DFT results

B20 CoSi (space group P213), +3% biaxial strain in the (110) plane, other dimensions held
functional: PBEsol
strain energy per atom: 30.39 meV atom⁻¹
⟨σ_∥⟩ (tension positive): 14.37 GPa

VMgO3 (space group Cmcm, #63), biaxially strained by -2% in the (010) plane
functional: MACE-MPA-0 (machine-learned potential)
strain energy per atom: 6.354 meV atom⁻¹
⟨σ_∥⟩ (tension positive): -3.502 GPa

Mn7SrO12 (space group Im-3, #204), biaxially strained by -1% in the (001) plane
functional: SevenNet-0 (machine-learned potential)
strain energy per atom: 0.831 meV atom⁻¹
⟨σ_∥⟩ (tension positive): -1.255 GPa

SrCaMg2Zn2Ge4 (space group C222), +2% uniaxial strain along [001], other dimensions held
functional: r2SCAN
strain energy per atom: 2.107 meV atom⁻¹
applied uniaxial stress (σ > 0 for tension): 1.734 GPa

SnTe2 (space group P63mc), -3% biaxial strain in the (0001) plane
functional: r2SCAN+rVV10
remark: doubtful
strain energy per atom: 11.55 meV atom⁻¹

CaCsSbCl6 (space group P312, #149), biaxially strained by +1% in the (0001) plane
functional: optB88-vdW
strain energy per atom: 0.536 meV atom⁻¹
⟨σ_∥⟩ (tension positive): 0.252 GPa

B2 IrAl (space group Pm-3m), -0.75% uniaxial strain along [001]
functional: OFR2
strain energy per atom: 0.811 meV atom⁻¹
applied uniaxial stress (σ > 0 for tension): -2.272 GPa

Co7W (space group Fm-3m, #225), (001) biaxial strain, ε_∥ = +2%, ε_⊥ = 0
functional: PBEsol
strain energy per atom: 13.63 meV atom⁻¹
⟨σ_∥⟩ (tension positive): 9.996 GPa

Ta3N5 (space group Cmcm, #63), +1.5% [100] uniaxial strain
functional: PET-OMAD-S (machine-learned potential)
strain energy per atom: 2.273 meV atom⁻¹
applied uniaxial stress (σ > 0 for tension): 3.825 GPa

AlGaIn2N4 (space group Imm2, #44), (001) biaxial strain, ε_∥ = +2%, ε_⊥ = 0
functional: GFN1-xTB (tight binding)
strain energy per atom: 5.958 meV atom⁻¹
⟨σ_∥⟩ (tension positive): 3.019 GPa

Al2GaInP2SbAs (space group Cm, #8), biaxially strained by -2% in the (010) plane
functional: PBEsol
strain energy per atom: 8.079 meV atom⁻¹
⟨σ_∥⟩ (tension positive): -2.684 GPa

PbNiH6 (space group R-3m, #166), (10-10) biaxial strain, ε_∥ = +2.4%, ε_⊥ = 0
functional: r2SCAN
strain energy per atom: 2.940 meV atom⁻¹
⟨σ_∥⟩ (tension positive): 2.378 GPa